Calculated properties

When SnGa2Fe5 [I4/mmm] is calculated with MACE-MPA-0 (machine-learned potential) (remark: doubtful: it relaxed to a cell whose proportions differ from the given one's by over 8%), the wavenumber of the lowest-lying optical phonon at the Brillouin zone centre (negative if imaginary) is 81.13 cm⁻¹.

We ran MVS on NiPtFe4 [Cmmm] (+1.6% isotropic strain within the (001) plane) and found that its density of electronic states g(E) within roughly 0.2 eV on either side of the Fermi level is 0.850 states/eV per atom, its spin polarisation near the Fermi level is -68.27 % and its maximum spin magnetic moment on a single atom is 2.946 μB.